Calculated properties

transition-state theory on optB88-vdW//r2SCAN+rVV10 (no better than guessing on published processes) predicts that the initial uptake of tetrakis(dimethylamido)hafnium with no inhibitor on bare TiC(100) versus amorphous HfO2 with 6.7 OH per nm² (precursor pressure at the surface 10 Pa) (remark: r2SCAN+rVV10 missed its lab check on sticking probabilities; first steps on ideal surfaces, not a film's selectivity; one patch of a glass that a learned potential made; the limits are for a further step that takes 1 s or no time; this approach missed its lab check on selectivity; uptake on TiC(100) may be too high) has a lower limit of log10 of the uptake rate on TiC(100) over that on HfO2 (250 °C) of -4.1, a lower limit of log10 of the uptake rate on TiC(100) over that on HfO2 (350 °C) of -7.2, a upper limit of log10 of the uptake rate on TiC(100) over that on HfO2 (250 °C) of 0.0 and a upper limit of log10 of the uptake rate on TiC(100) over that on HfO2 (350 °C) of 0.0.